{"compound": "arsenic(III) telluride", "system": "Cl_Te (3-fold site) in a sheet, 16.7% Cl", "method": "PBEsol", "remark": "doubtful", "work function Φ [eV]": 4.8}
{"compound": "orthorhombic intermetallic Pt5AgZn6(010) slab", "space_group": "Cmmm", "system": "12.0 Å film", "method": "PBEsol", "work function Φ [eV]": 4.9}
{"compound": "tetragonal magnesium tantalum nitride (MgTaN2)", "space_group": "I41/amd", "system": "(101) face, 7.7 Å film", "method": "HSEsol+SOC", "remark": "doubtful", "work function Φ [eV]": 2.5}
{"compound": "orthorhombic intermetallic ScRh6Ga5(010) slab", "space_group": "Cmmm", "system": "6.4 Å film", "method": "PBEsol", "work function Φ [eV]": 4.9}
{"compound": "orthorhombic gold zinc germanide (Au4ZnGe)", "space_group": "Fddd", "system": "(010) face, 6.7 Å film", "method": "HSEsol", "work function Φ [eV]": 4.9}
{"compound": "rhombohedral intermetallic Sc4PtCu2Ga(10-10) slab", "space_group": "R-3m", "system": "4.0 Å film", "method": "r²SCAN+SOC", "work function Φ [eV]": 3.3}
{"compound": "Ca4Al2N", "system": "(110) film, about 8 Å thick (on the ordered crystal's own axes)", "method": "r2SCAN", "work function Φ [eV]": 2.7}
{"compound": "hexagonal zirconium aluminum arsenide (Zr6AlAs2)", "space_group": "P-62m", "system": "(10-10) face, 6.3 Å film", "method": "r2SCAN", "work function Φ [eV]": 3.6}
{"compound": "trigonal AsSeCl", "space_group": "P3m1", "system": "2D slab, 3 layers", "method": "rev-vdW-DF2", "remark": "doubtful", "work function Φ [eV]": 4.3}
{"compound": "orthorhombic intermetallic Pt2Cu(001) slab", "space_group": "Pnma", "system": "16.2 Å film", "method": "PBEsol", "work function Φ [eV]": 5.1}
{"compound": "NiAs-type aluminum monophosphide(11-20) slab", "space_group": "P63/mmc", "system": "5.4 Å film", "method": "PBEsol", "work function Φ [eV]": 5.4}
{"compound": "tetragonal intermetallic Y5Cu4Al(110) slab", "space_group": "P4/mmm", "system": "9.7 Å film", "method": "HSE06", "work function Φ [eV]": 3.3}
{"compound": "Nb4VGe3", "space_group": "I4/mcm", "system": "(101) surface, 11.2 Å film", "method": "HSE06", "work function Φ [eV]": 4.1}
{"compound": "monoclinic cadmium zinc oxide (Cd5ZnO6)", "space_group": "C2/m", "system": "(010) face, 4.9 Å film", "method": "r²SCAN+D3(BJ)-ATM", "remark": "doubtful", "work function Φ [eV]": 4.6}
{"compound": "GeSeTe", "space_group": "Pmm2", "system": "sheet, 5 layers", "method": "rVV10", "remark": "doubtful", "work function Φ [eV]": 4.8}
{"compound": "monoclinic copper germanide (Cu5Ge)", "space_group": "C2/m", "system": "(100) face, 15.3 Å film", "method": "r2SCAN", "work function Φ [eV]": 4.2}